At the hybrid DFT (HSE06) level, Al2PSb (R3m) ((10-10) biaxial strain, ε∥ = -4.5%, ε⊥ = 0) shows a calculated energy gap of 0.54 eV.
According to BLYP, Ti2BC (Amm2) has a DOS near EF (about ±0.4 eV) of 0.415 states/eV per atom.
According to vdW-DF-C09, BaSrIrNiO6 (F-43m) has a volume per atom of 12.4 Å3/atom.
At the hybrid DFT (HSE06) level, BaSrBi2O2Se3 (Cm) shows a heat of formation of -1.58 eV per atom.
According to DFT (LDA), Ba2AlNbO6 (barium aluminum niobate) (P4/mmm) has a mh* (harmonic average over directions) of 1.354 m_e.
In experiments on unstrained AgGaTe2 (chalcopyrite, I-42d), the band gap is 1.35 eV. According to DD-r2SCANH, chalcopyrite silver gallium telluride ((110)-plane biaxial strain: -3%) has a calculated Eg (direct) of 1.430 eV.
At the N12 level, AuAl (P-6m2) shows a lowest optical-branch frequency at the BZ center (negative for an imaginary mode) of 211.1 cm^-1.
According to DFT (r2SCAN), Au2B (P6_3/mmc) (in the unit cell of Pt2B) has a DOS near EF (about ±0.2 eV) of 0.296 states/eV per atom, a free-carrier plasma energy averaged over all directions of 7.587 eV, a Drude plasma frequency for light polarized in the basal plane of 6.846 eV, a Drude plasma energy ħω_p along the c axis of 8.883 eV, an orientation-averaged ρλ product of 9.013 10⁻¹⁶ Ω m² and a ρλ figure of merit for basal-plane transport of 9.856 10⁻¹⁶ Ω m².
According to vdW-DF-cx, HfV2C2 (R-3m) has a volume per atom of 11.5 Å3/atom.
According to r2SCAN+D4, GaAl3N3As (Pm) (uniaxial [100] strain of -0.8%) has a volume per atom of 13.0 Å3/atom.
According to PET-MAD-S 1.6 (machine-learned potential), RuAsSe (P21/c) (remark: without LO-TO splitting) has a maximum zone-center phonon frequency (no LO-TO splitting) of 287 cm^-1.
According to hybrid DFT (HSE06), TiNiIn (P6_3/mmc) has a DOS near EF (about ±0.2 eV) of 0.486 states/eV per atom.
According to r2SCAN-L, Mg2Cd2Zn2Te5Se (Pm) (remark: doubtful: it includes the strain energy of another functional's geometry) has a heat of formation of -0.73 eV per atom.
At the hybrid DFT (HSE06) level, Ti3NbC4 (R-3m) shows an elastic constant C33 of 563.1 GPa, an elastic constant C44 of 215.0 GPa, a Poisson's ratio (Voigt–Reuss–Hill average) of 0.201, a longitudinal wave speed cL in a polycrystal of 10.02 km/s, an isotropic aggregate VS of 6.130 km/s and a θD from elastic constants of 927.6 K.
At the DFT (r2SCAN) level, Ga2Al5As5P2 (R3m) shows a CBM effective mass of 0.21 m_e.
At the r2SCAN+D3(BJ) level, Li2BeSnSe4 (I-4) shows an ε∞ (isotropic average) of 5.523, a long-wavelength index of refraction (isotropic average) of 2.350 and a Δn (ne − no) of 0.106.
At the DFT (r2SCAN) level, ZrNi2B2 (I4/mmm) shows a ρ_calc of 7.432 g/cm3, a mean NN distance of 2.090 Å and an avg. distance from Zr to its 16 NNs of 2.682 Å.
According to hybrid DFT (HSE06), Au2ZnSiSe2S2 (C2) (remark: doubtful: it relaxed to a cell whose proportions differ from the given one's by over 8%) has a lowest optical-branch frequency at the BZ center (negative for an imaginary mode) of 24.88 cm^-1.
At the hybrid DFT (HSE06) level, BaAlGaSiSe6 (P1) (remark: doubtful: it includes the strain energy of another functional's geometry) shows a mixing energy relative to BaGa2SiSe6 and BaAl2SiSe6 in the P1 structure of 0.924 meV per atom.
According to HSE06+D3(BJ), CdNS3 (R-3) has a DOS near EF (about ±0.4 eV) of 0.123 states/eV per atom.
According to LMBJ, LaYGeMoO8 (I-4) has a calculated energy gap of 3.18 eV.
According to DFT (r2SCAN), TiMnPb (P63/mmc) (remark: doubtful) has a volume per atom of 18.9 Å3/atom.
According to PET-OMat-S (machine-learned potential), Sr2AgP (R-3m) has a Hill shear modulus of 15.78 GPa, a Hill-averaged Young's modulus of 39.52 GPa, an elastic constant C11 of 54.43 GPa, an elastic constant C12 of 16.73 GPa, an elastic constant C13 of 17.02 GPa and an elastic constant C33 of 34.15 GPa.
At the rVV10 level, Pb5SnS5Te (P3m1) shows a bulk elastic modulus of 34 GPa.